Calculated properties

| Compound | Space group | System | Theory | Remark | Result |
|---|---|---|---|---|---|
| ZrO2 | Pca21 | Ba on Zr's site, with the pure elements as reservoirs | HSE06 | a hybrid suits this metal reservoir poorly; not checked against measurements | formation energy in the 0 charge state with the Fermi level at the valence band maximum 8.17 eV |
| gaseous TaPhF4 | - | name: tetrafluoro(phenyl)tantalum | binary-encounter-Bethe (BEB) theory on G0W0 levels//ωB97X-D3(BJ) | not checked against measurements | σ_max (total electron-impact ionization) 21.6 Å²; electron energy at the ionization cross section maximum 88 eV |
| bilayer of H-WSTe (S-W-Te from the bottom) on H-WSTe (Te-W-S from the bottom) sliding from AbA BaB to AbA CbC stacking | - | site letters run upward through the stack, cations lowercase and anions uppercase | rev-vdW-DF2 | not checked against measurements; sensitive to the choice of valence shells | interlayer binding energy (in AbA CbC stacking) 22.24 meV/Å²; energy barrier for sliding out of the AbA CbC configuration 17.52 meV per unit cell; sliding barrier per area (out of AbA CbC stacking) 1.806 meV/Å²; barrier height ΔE for sliding out of the AbA BaB registry 14.27 meV per unit cell; peak interlayer shear stress (out of AbA CbC stacking) 489 MPa |
| Mg,W co-doped antipolar orthorhombic Pbca Hf0.5Zr0.5O2 with 3.12% Mg and 3.12% W on the cation sites | - | fully relaxed, single Hf15Zr15MgWO64 SQS | r²SCAN+rVV10 | - | V/N_cation 33.09 Å3 |
| rutile GeO2 | - | Pd_Ge, charge -1, spin 1/2, about C2h symmetry, nucleus: Ge with 6 O at 1.80 to 1.92 Å, 3.47 Å from the atom with the most spin, mean of 4 alike | HSE06 | - | C_Q(⁷³Ge) 36.6 MHz; electric field gradient asymmetry parameter 0.40; net spin within the atom's Voronoi cell 0.003 electrons; integrated s spin density inside the atomic PAW sphere 0.002 electrons; PAW-sphere p spin population of the atom 0.002 electrons; d contribution to the site's PAW-sphere spin magnetisation 0.001 electrons |
| Ge monovacancy near the interface between GeO2 and Ge(001) | - | 3.5 Å from interface 1 into the Ge, bonded to 4 Ge atoms | HSE06 | one site in one model; one charge is only metastable; not converged with the cell's size; this method missed its lab check | (-2/-3) charge transition level above the Ge VBM 0.78 eV; E_CBM(Ge) − ε(-2/-3) -0.12 eV; thermodynamic charge-state transition energy (-2/-3) measured from the valence band top of amorphous GeO2 4.32 eV; separation between the amorphous GeO2 conduction-band edge and the -2/-3 trap level, E_C − E_t 0.86 eV |
| O3 adsorbed on the clean Ni(100) surface | - | adsorbed without dissociation, 1.04/nm² | rev-vdW-DF2 | the same calculation in r2SCAN+rVV10 missed its lab check; at best metastable, as a reacted form is lower in r2SCAN+rVV10 | adsorption energy E_ads (negative = exothermic) -3.84 eV |
| amorphous In2O3 | - | In atom (bonded to 6 O; 2.68 Å from the defect) at interstitial H (charge -1; as a hydroxyl; nearest metals In at 2.6 Å, In at 2.7 Å, In at 2.7 Å, In at 2.9 Å and In at 3.5 Å) | LAK on r²SCAN geometries | such values missed their lab check, which had only other elements; a learned potential made the glass; it may ionize in a larger cell; metals trap two of the electrons, and in HSE06 such forms are almost never as stable as charge +1; includes a lasting rearrangement of the glass | ¹¹⁵In quadrupolar coupling constant C_Q 242 MHz |
| bare Si(001)-2×1 | - | gain peak (mostly the antisymmetric Ge-H stretch of GeH2 bonded to two Ge) in the infrared difference spectrum (after less before, reacting groups only, field normal to the surface, 20 cm-1 line width) of the step Ge2H6(g) → Ge2H5* + H* (at the two atoms of one dimer (bare Si and bare Ge)), cell area 2.4 nm² | r²SCAN+rVV10 | not checked against measurements; the product may have lower forms | IR intensity gain per cell, expressed as a single line of equal peak height 58 km/mol |
| Nb4 cluster adsorbed on monolayer MoSe2 | - | lowest-energy geometry found, no chemical reaction with the support | HSE06+D3(BJ)//r²SCAN+rVV10 | the same calculation in r2SCAN+rVV10 missed its lab check | average adatom–adatom binding energy per atom of the cluster, isolated-adatom reference (positive = attractive) 1.67 eV; E_b/n relative to isolated gas-phase atoms (positive = bound) 4.11 eV |
| O interstitial in amorphous In-Ga-Zn-O (In:Ga:Zn = 1:2:1) | - | site whose relaxed q = 0 state is a peroxy group, bonds in Å: first O to Ga 1.87 and Zn 2.22, second O to Zn 1.96 and In 2.15 | HSE06 (relaxed in HSE06) | a learned potential made the glass; not checked against measurements, and a related check on crystals missed; one site in one model; includes a lasting rearrangement of the glass | (−/0) acceptor level below the conduction band 0.85 eV; (−/0) acceptor level above the valence band 1.99 eV |
| the reaction Zr(N(CH3)2)4* + H* → Zr(N(CH3)2)3* + HN(CH3)2* on Al-terminated D023-ZrAl3(110) | - | - | harmonic transition-state theory on optB88-vdW//rev-vdW-DF2 | the same calculation in rev-vdW-DF2 missed its lab check on barriers | lg(k_f/s⁻¹) at 200 °C, site-normalised, unit coverages -0.6; lg(k_f/s⁻¹) at 300 °C, site-normalised, unit coverages 1.9; lg(k_f/s⁻¹) at 400 °C, site-normalised, unit coverages 3.6; common logarithm of the rate constant of the back reaction in s⁻¹ per site, at 300 °C and unit coverages -1.4 |